| Formula | System | Theory | Remark | Result |
|---|---|---|---|---|
| methylated amorphous SiO2 (a model of SiOCH), with 2.8 Si-CH3 and 1.4 OH per nm² | reaction Ru(tmm)(CO)3 → Ru(tmm)(CO)2* + CO (Ru(tmm)(CO)3 = tricarbonyl(trimethylenemethane)ruthenium) at a full inhibitor layer of 1,3-diisopropylimidazol-2-ylidene (bound by IiPr + H* → C9H17N2*; 0.7 per nm²), 1.45 nm² cell | r²SCAN+rVV10 | not checked against measurements; from a constrained structure, not a true saddle; one patch of a glass that a learned potential made; the slab may have a lower form | apparent activation energy relative to the separated reactants 2.00 eV; transition-state energy relative to the adsorbed state 2.55 eV; E_TS(inhibited) − E_TS(uninhibited), each at its best site 0.80 eV |
| wurtzite-phase ZnO(0001) hydroxylated to a coverage of 5.6 bridge-bonded OH per nm² | reaction O-H* + Ru(dmbd)(CO)3 → O-Ru(CO)3(dmbd·H)* (Ru(dmbd)(CO)3 = tricarbonyl(2,3-dimethylbutadiene)ruthenium), supercell area of 1.08 nm² | rev-vdW-DF2//r²SCAN+rVV10 | r2SCAN+rVV10 missed its lab check on barriers; a lower path may exist; the polar slab has an unscreened field | apparent activation energy relative to the separated reactants 1.07 eV |
| a-Al₂O₃ with an OH site density of 7.2 sites/nm² | reaction O-[C3H9Si]* + MoO2(acac)2 → O-MoO(acac)2(O[C3H9Si])* (MoO2(acac)2 = bis(acetylacetonato)dioxomolybdenum) at a full inhibitor layer of (dimethylamino)trimethylsilane (bound by SiMe3(NMe2) + H* → SiC3H9* + C2H7N; 2.7 per nm²), supercell area of 1.11 nm² | optB88-vdW//r²SCAN+rVV10 | not checked against measurements; one patch of a glass that a learned potential made; the slab has a lower form | apparent activation energy relative to the separated reactants 0.68 eV; transition-state energy relative to the adsorbed state 1.86 eV; reaction energy with the products still adsorbed, referenced to the separated reactants 0.01 eV |
| clean (0001) surface of cobalt | reaction MoCl5 → MoCl5* (between the inhibitors) at a full inhibitor layer of ethanol (bound by EtOH → C2H5O* + ½ H2; 5.4 per nm²), supercell area of 1.47 nm² | r²SCAN+rVV10 | not checked against measurements; the inhibitors move aside, over an unknown barrier; the top may be a constrained point on the way into the layer | apparent activation energy relative to the separated reactants -1.51 eV |
| distorted bare cubic TaN(100) surface | reaction Ru(EtCp)(NC4H4) → Ru(EtCp)* + NC4H4* (Ru(EtCp)(NC4H4) = (ethylcyclopentadienyl)(pyrrolyl)ruthenium), supercell area of 1.54 nm² | rev-vdW-DF2//r²SCAN+rVV10 | r2SCAN+rVV10 missed its lab check on barriers; a higher saddle may lie on the way; a structure isn't fully relaxed; its electronic state is in doubt; the ideal slab's distortion is peculiar to this cell | apparent activation energy relative to the separated reactants -2.54 eV |
| clean (0001) surface of ruthenium | reaction [C5H8N]* + Hf(NMe2)4 → NMe2* + [C5H8N]Hf(NMe2)3* (Hf(NMe2)4 = tetrakis(dimethylamido)hafnium) at a full inhibitor layer of pentanenitrile (bound by BuCN → C5H8N* + ½ H2; 2.5 per nm²), supercell area of 1.57 nm² | r²SCAN+rVV10 | not checked against measurements; a structure isn't fully relaxed; from a constrained structure, not a true saddle | apparent activation energy relative to the separated reactants 1.17 eV; transition-state energy relative to the adsorbed state 2.04 eV |
| clean (110) surface of tungsten | reaction Ta(NMe2)5 → Ta(NMe2)4* + NMe2* (Ta(NMe2)5 = pentakis(dimethylamido)tantalum) at a full inhibitor layer of butanethiol (bound by BuSH → C4H9S* + ½ H2; 6.1 per nm²), supercell area of 1.48 nm² | rev-vdW-DF2//r²SCAN+rVV10 | not checked against measurements; a surface atom is drawn up, over an unknown barrier; from a constrained structure, not a true saddle; its electronic state is in doubt | apparent activation energy relative to the separated reactants 10.46 eV; transition-state energy relative to the adsorbed state 10.93 eV; E_TS(inhibited) − E_TS(uninhibited), each at its best site 12.49 eV |
| W-terminated WC(0001), bare | reaction Hf(NEtMe)4 → Hf(NEtMe)3* + NEtMe* (Hf(NEtMe)4 = tetrakis(ethylmethylamido)hafnium), supercell area of 0.88 nm² | RPBE//r²SCAN+rVV10 | r2SCAN+rVV10 missed its lab check on barriers; crowded by its periodic images | apparent activation energy relative to the separated reactants 1.34 eV |
| Si(100)-(2×1), with one H on each dimer atom, carrying the product of Si-H* + MoO2Cl2 → Si-MoO2Cl* + HCl (with one of its O inserted into a bond of the surface) | reaction MoOCl(μ-O)* + H2 → MoHO(μ-O)* + HCl, supercell area of 1.18 nm² | rev-vdW-DF2//r²SCAN+rVV10 | not checked against measurements; a barrierless path may exist; a lower path may exist; a spin crossing wasn't calculated; a structure isn't fully relaxed; the precursor's own reaction is doubtful | apparent activation energy relative to the separated reactants 1.21 eV |
| amorphous WO3 with 4.1 OH per nm² (a model of tungsten's native oxide) | reaction [C4H9O3P]H* + Ru(EtCp)2 → [C4H9O3P]Ru(EtCp)* + EtCpH (Ru(EtCp)2 = bis(ethylcyclopentadienyl)ruthenium) at a full inhibitor layer of butylphosphonic acid (bound by BuPO3H2 + OH* → PC4H10O3* + H2O; 1.4 per nm²), 1.46 nm² cell | rev-vdW-DF2//r²SCAN+rVV10 | not checked against measurements; an electron may have moved between the precursor and the surface; may be too low, as electrons probably enter the slab's coarsely sampled conduction band; one patch of a glass that a learned potential made | apparent activation energy relative to the separated reactants 1.60 eV |
| TiN(100) (clean surface) | reaction [C8H17O3P]H* + MoO2Cl2 → [C8H17O3P]MoOCl2(OH)* at a full inhibitor layer of octylphosphonic acid (bound by OctPO3H2 → PC8H18O3* + ½ H2; 5.0 per nm²), less one molecule per cell,, supercell area of 1.78 nm² | rev-vdW-DF2//r²SCAN+rVV10 | not checked against measurements; a higher saddle may lie on the way; its electronic state is in doubt; the top may be a constrained point on the way into the layer | apparent activation energy relative to the separated reactants 0.19 eV |
| bare Mo(110) | reaction MoO2Cl2 → MoO2Cl* + Cl* at a full inhibitor layer of pyridine (bound by pyridine → C5H4N* + ½ H2; 4.6 per nm²), 1.54 nm² cell | optB88-vdW//r²SCAN+rVV10 | not checked against measurements | apparent activation energy relative to the separated reactants -0.30 eV; reaction energy with the products still adsorbed, referenced to the separated reactants -0.74 eV |